Within HISS, oxygen vacancy in amorphous mixed Ga–Zn oxide, metal ratio Ga:Zn = 1:1 (EF at CBM, ½O₂ as reference state, 162-atom structure no. 2) (remark: a learned potential made the glass; not checked against measurements; corrected for the glass's own relaxation) is found to have a ΔEf(min) + ΔEm(long-range) for charge state +2 of 5.69 eV.
interstitial H in amorphous InGaZnO4 of low density (5.24 g/cm³) (168-atom sample no. 1, Fermi level at the conduction band minimum, against ½H2) was studied in HISS (remark: a learned potential made the glass; the activation energy is too high, to judge by measurements), where its ΔEf(min) + ΔEm(long-range) for charge state +1 equals 0.86 eV.
Within HSE06 hybrid DFT, oxygen vacancy in amorphous mixed Ga–Zn oxide, metal ratio Ga:Zn = 1:2 (sample-averaged, EF = CBM, ½O₂ reference) (remark: a learned potential made the glass; not checked against measurements) is found to have a ΔEf(min) + ΔEm(long-range) for charge state +2 of 4.66 eV.
H interstitial in 1:1:4 (In:Ga:Zn) amorphous In-Ga-Zn oxide (EF at CBM, ½H₂ as reference state, 156-atom structure no. 5) was studied in HISS (remark: a learned potential made the glass; the activation energy is too high, to judge by measurements), where its ΔEf(min) + ΔEm(long-range) for charge state +1 equals 0.89 eV.
a-In-Ga-O (In:Ga = 1:2) containing an H_i defect (EF at CBM, ½H₂ as reference state, 180-atom structure no. 1) was studied in HSE06 (relaxed in HSE06) (remark: a learned potential made the glass; the activation energy is too high, to judge by measurements; the highest saddle's energy is only estimated), where its ΔEf(min) + ΔEm(long-range) for charge state +1 equals 0.67 eV.
Within r2SCAN meta-GGA, oxygen vacancy in amorphous mixed In–Zn oxide, metal ratio In:Zn = 1:1 (EF at CBM, ½O₂ as reference state, 162-atom structure no. 7) (remark: a learned potential made the glass; not checked against measurements; corrected for the glass's own relaxation) is found to have a ΔEf(min) + ΔEm(long-range) for charge state +2 of 2.62 eV.
H interstitial in 2:1:3 (In:Ga:Zn) amorphous In-Ga-Zn oxide (EF at CBM, ½H₂ as reference state, 162-atom structure no. 3) was studied in HISS (remark: a learned potential made the glass; the activation energy is too high, to judge by measurements), where its ΔEf(min) + ΔEm(long-range) for charge state +1 equals 0.65 eV.
H interstitial in 1:4:1 (In:Ga:Zn) amorphous In-Ga-Zn oxide (EF at CBM, ½H₂ as reference state, 174-atom structure no. 2) was studied in DD-PBE0 (remark: a learned potential made the glass; the activation energy is too high, to judge by measurements), where its ΔEf(min) + ΔEm(long-range) for charge state +1 equals 1.38 eV.